Simulation summary

## KPb2OsO6 [P21/c]
r2SCAN results
dNN(Os–O): 1.86 Å
dNN(Pb–O): 2.38 Å
dNN(K–O): 2.60 Å

## Y3ZrAs4 [Cmmm]
r2SCAN results
dNN(Zr–As): 2.79 Å
dNN(Y–As): 2.86 Å

## Pd3Pt2Bi2 [C2/m]
r2SCAN results
first-neighbor distance r(Pt–Pt): 2.67 Å
dNN(Pd–Pt): 2.70 Å
dNN(Pd–Bi): 2.75 Å
first-neighbor distance r(Pd–Pd): 2.80 Å

## YCm3(PO4)4 [Cm]
r2SCAN results
dNN(P–O): 1.54 Å
dNN(Y–O): 2.34 Å
shortest Cm–O bond length: 2.37 Å